First-principles data

silicon containing 10^20.04 boron atoms per cm³ and grown at 1200 °C by VASP (PBEsol with hybrid band edges) -> log10 hole carrier concentration (cm-3) 20.04, acceptor depth 0.0274 eV, log₁₀ of the charge carried by compensating defects in e per cm³ 13.93, thermodynamic supersaturation 0.0511 eV
GaP (dopant: Be, doping density: 10^18.85/cm³, growth: 480 °C at anion share 0.45) by VASP (PBEsol) -> log10 hole carrier concentration (cm-3) 18.85, log₁₀ of the charge carried by compensating defects in e per cm³ 12.72, log10 of the solubility limit in cm⁻³ 19.48, thermodynamic supersaturation -0.193 eV